transition-state theory on HSE06-D3(BJ)//r2SCAN+rVV10 run on Si(111):F with one F per top Si, etch step (*Si)SiF3 + *Si-F → *Si + *Si + SiF4(g) (SiF4 leaving, with a neighbour's F; once the site has reacted with 2 F2), 1.15 nm² cell (remark: r2SCAN+rVV10 missed its lab check on barriers; an adsorbed atom starts beneath the surface) finished: log10[k(25 °C)/s⁻¹] for crossing the barrier = -3.8, log10[k(250 °C)/s⁻¹] for crossing the barrier = 3.6, log10[k(600 °C)/s⁻¹] for crossing the barrier = 7.5